Calculated properties

monoclinic Ge7Si3 (Cm, no. 8), arsenic dopant on a silicon site (site 1 of 3), on 1 of 9 sublattice sites
functional: r2SCAN
remark: doubtful: it includes the strain energy of another functional's geometry
substitutional energy: 0.68 eV

3R-molybdenum disulphide (R3m, no. 160), sheet, 4-layer-thick film
functional: PBE+D3(BJ)
cleavage energy: 0.55 J/m^2